monoclinic CuAgSc₂S₃Te (space group Cm, monoclinic) was studied in MS2 (remark: doubtful: it includes the strain energy of another functional's geometry), where its formation energy per atom equals -1.00 eV atom⁻¹. Co3AgAl3 (space group I4mm) was studied in PBEsol, where its V/N equals 13.1 Å³ per atom. MgSn2ZnTe4 (space group Pmm2) was studied in PET-OMAD-S (machine-learned potential), where its lowest zone-centre optic mode frequency (negative when imaginary) equals 25.70 cm^-1. Within PBEsol, tetragonal Zr₈Rh₂FeNi (space group P42₁2, tetragonal) (-2.25% (001) biaxial strain) is found to have a V/N of 18.1 Å³ per atom.